DFT results

2H-molybdenum disulfide, W at an interstitial site
functional: r²SCAN+rVV10 with HSE06 band edges
remark: a lower state may be missing; a further charge may be stable
maximum stable charge state, q_max: 3 e

overlayer of Al₂O₃ on (001)-oriented GaSb terminated by gallium atoms, Sb atom (bonded to 3 Ga at 2.61 to 2.68 Å; 2.1 Å into the GaSb from the interface) in a stack
functional: HSE06 hybrid DFT
remark: one small model of the interface
ground-state IAO charge of Sb: 0.13 e

polar Pca2₁ phase of ZrO₂ with 6.25 cat.% Si, (001) thin film, in-plane biaxial strain -2%, one Zr₃₀Si₂O₆₄ quasirandom supercell, homogeneous ferroelectric switching along the Pbcm path in which O²⁻ penetrates the cation planes
functional: DFT (PBEsol)
remark: the same calculation in r2SCAN+rVV10 missed its lab check; real films switch at far lower fields
homogeneous-switching coercive field from the path's steepest slope, forward: 19.5 MV/cm
backward-switching intrinsic E_c, from the steepest gradient of the energy–polarization path: 14.9 MV/cm

AlN (aluminum nitride) (P6₃mc), ordered Sc-for-Al substitution (1 per 6 Al sites), WZ structure, P31m Al₅ScN₆ cell, charge state q = 0, (10-10)[-12-10] shear loading, other σ_ij = 0
functional: HSE06 on r²SCAN geometries
remark: on a coarse k-mesh that may miss the band edges
HOMO–LUMO gap at the maximum r2SCAN stress (zero if the dopant introduces carriers): 4.65 eV

Ru (P63/mmc), C migration by the interstitial mechanism
functional: RPBE on rescaled r²SCAN geometries
remark: the same calculation in r2SCAN missed its lab check on diffusivities
[001] migration barrier ΔE_mig without zero-point vibrational energy (ZPVE): 1.41 eV
activation energy for migration parallel to [001] including r2SCAN zero-point energy: 1.40 eV

NiGa (Pm-3m), slip by [001] on (100)
functional: r2SCAN meta-GGA
length of the slip vector, b: 2.878 Å

α-quartz silica, substitutional Mg impurity at the Si site complexed with a vacancy on the O sublattice, charge -1, spin 1/2, about C1 symmetry, nucleus: O with 1 Si at 1.56 Å and 1 Mg at 1.85 Å, 3.99 Å from the atom with the most spin
functional: HSE06 hybrid DFT
¹⁷O isotropic hyperfine coupling constant: -7.11 MHz
anisotropic ¹⁷O hyperfine coupling constant b (A∥ = a + 2b): -1.38 MHz
eQV_zz/h at the ¹⁷O nucleus: -2.80 MHz
quadrupolar asymmetry parameter η_Q: 0.05
net spin within the atom's Voronoi cell: 0.011 electrons
atomic s spin population ρ_s (PAW sphere): 0.001 electrons

clean (001)-oriented monoclinic HfO₂ surface, surface Hf atom (bonded to 6 O; 0.9 Å below the adsorbate-free surface's top heavy atom) beside reacted MeOH (split into CH3O (on Hf) and H (on O)), adsorption density 0.95 nm⁻²
functional: r²SCAN on r²SCAN+rVV10 geometries
remark: the surface is metastable, as it has a lower form; other products may be lower
Bader charge on Hf in the ground state: 2.65 e
Bader charge of Hf with the core hole (hole charge included): 2.79 e